Simulation summary

We ran r2SCAN on Al2MoO6 (Pbcn, orthorhombic) and found that its mass density is 4.69 g/cm³ and its cohesive energy is 6.02 eV atom⁻¹.

We ran r2SCAN on In3C (P21/m, monoclinic) and found that its mass density is 6.60 g/cm³, its cohesive energy is 3.69 eV atom⁻¹ and its density of states at the Fermi level is 0.35 per eV per atom.

We ran r2SCAN on Zr5Pb3O (P63/mcm) and found that its mass density is 9.83 g/cm³, its decomposition energy (negative if stable) is 39 meV/atom, its cohesive energy is 5.31 eV atom⁻¹ and its density of states at the Fermi level is 0.60 per eV per atom.

We ran r2SCAN+rVV10 on InGeSb (Pbcn, orthorhombic) and found that its mass density is 5.65 g/cm³, its decomposition energy (negative if stable) is 75 meV/atom, its cohesive energy is 3.23 eV atom⁻¹ and its density of states at the Fermi level is 0.00 per eV per atom.

When AuTaWTe5 (P63mc, hexagonal) is calculated with r2SCAN+rVV10, the mass density is 9.41 g/cm³, the decomposition energy (negative if stable) is 123 meV/atom, the cohesive energy is 4.23 eV atom⁻¹ and the density of states at the Fermi level is 0.41 per eV per atom.

When LaTiTaN4 (P21/c) is calculated with r2SCAN, the mass density is 8.09 g/cm³ and the cohesive energy is 6.65 eV atom⁻¹.

When BiSb2S5 (Ama2) is calculated with r2SCAN+rVV10, the mass density is 5.02 g/cm³, the decomposition energy (negative if stable) is 16 meV/atom and the cohesive energy is 3.27 eV atom⁻¹.

We ran r2SCAN on LaTaTcO6 (C2/m, monoclinic) and found that its mass density is 6.99 g/cm³, its decomposition energy (negative if stable) is 33 meV/atom and its cohesive energy is 6.78 eV atom⁻¹.

When Li2FeF4 (Pmmm, orthorhombic) is calculated with r2SCAN+U, the mass density is 2.26 g/cm³ and the decomposition energy (negative if stable) is 133 meV/atom.

We ran r2SCAN on Pt3HgCd2 (Cmcm, orthorhombic) and found that its mass density is 16.26 g/cm³, its cohesive energy is 3.55 eV atom⁻¹ and its density of states at the Fermi level is 0.25 per eV per atom.

In the lab, Al2SiO5 (andalusite, Pnnm) shows a density of 3.18 g/cm³ (specific gravity of mineral). When Al2SiO5 (C2/m, monoclinic) is calculated with r2SCAN, the mass density is 3.78 g/cm³, the decomposition energy (negative if stable) is 181 meV/atom and the cohesive energy is 6.28 eV atom⁻¹.

We ran r2SCAN on B29P (P1) (no spin) and found that its mass density is 2.47 g/cm³ and its cohesive energy is 6.10 eV atom⁻¹.

We ran r2SCAN+rVV10 on NbNi3P3 (Pbam, orthorhombic) and found that its mass density is 6.63 g/cm³, its decomposition energy (negative if stable) is -10 meV/atom, its cohesive energy is 5.31 eV atom⁻¹ and its density of states at the Fermi level is 0.40 per eV per atom.

We ran r2SCAN+rVV10 on ZrO(NO3)2 (R-3, rhombohedral) and found that its mass density is 2.77 g/cm³, its decomposition energy (negative if stable) is 42 meV/atom and its cohesive energy is 4.83 eV atom⁻¹.

When CoBeB (Pna21, orthorhombic) is calculated with r2SCAN, the mass density is 5.67 g/cm³, the decomposition energy (negative if stable) is 163 meV/atom, the cohesive energy is 5.02 eV atom⁻¹ and the density of states at the Fermi level is 0.10 per eV per atom.

We ran r2SCAN on TaRe2Al (Fm-3m, cubic) and found that its mass density is 15.80 g/cm³, its decomposition energy (negative if stable) is 146 meV/atom, its cohesive energy is 6.95 eV atom⁻¹ and its density of states at the Fermi level is 0.76 per eV per atom.

When In2SnO4 (P21/c, monoclinic) is calculated with r2SCAN+rVV10, the mass density is 6.52 g/cm³, the decomposition energy (negative if stable) is 40 meV/atom and the cohesive energy is 4.62 eV atom⁻¹.

When NiGe6 (R-3m) is calculated with r2SCAN, the mass density is 6.06 g/cm³, the decomposition energy (negative if stable) is 313 meV/atom, the cohesive energy is 3.75 eV atom⁻¹ and the density of states at the Fermi level is 0.38 per eV per atom.

When PtSi2O6 (P42/mnm, tetragonal) is calculated with r2SCAN, the mass density is 7.29 g/cm³, the decomposition energy (negative if stable) is 144 meV/atom and the cohesive energy is 5.64 eV atom⁻¹.

We ran r2SCAN on ThB4C2 (I4/mmm, tetragonal) (non-spin-polarized) and found that its mass density is 8.15 g/cm³, its cohesive energy is 6.76 eV atom⁻¹ and its density of states at the Fermi level is 0.107 per eV per atom.

When NbAsS5 (C2/c, monoclinic) is calculated with r2SCAN+rVV10, the mass density is 3.16 g/cm³, the decomposition energy (negative if stable) is 93 meV/atom and the cohesive energy is 4.13 eV atom⁻¹.

When GaCr2TiN2 (P63/mmc) is calculated with r2SCAN, the mass density is 6.23 g/cm³, the decomposition energy (negative if stable) is 38 meV/atom, the cohesive energy is 4.95 eV atom⁻¹ and the density of states at the Fermi level is 0.27 per eV per atom.

When Li2Ba2Se3 (Pnma, orthorhombic) (non-spin-polarized) is calculated with r2SCAN, the mass density is 4.65 g/cm³ and the cohesive energy is 4.03 eV atom⁻¹.

We ran r2SCAN+rVV10 on In2UO6 (P321) and found that its mass density is 7.82 g/cm³, its decomposition energy (negative if stable) is 42 meV/atom and its cohesive energy is 5.61 eV atom⁻¹.